[r2SCAN meta-GGA] amorphous InGaZnO4 (cooled at 270 K/ps), Ga atom (bonded to 4 O; 3.16 Å from the defect) at an O vacancy holding one H (charge +1; as H on metal; the missing O was bonded to 2 In and 1 Ga; nearest metals Ga at 1.9 Å, In at 2.3 Å, In at 2.6 Å, Zn at 2.8 Å and In at 3.1 Å) (remark: not checked against measurements; a learned potential made the glass; without the cell's charged background, about 0.2 eV higher per unit of positive charge; with the core hole its sign may differ): initial-state contribution to the Ga 1s binding energy shift from the average over Ga atoms in the defect-free film = 0.25 eV, initial-state Ga 1s core-level binding energy shift relative to the same atom in the defect-free structure = 0.14 eV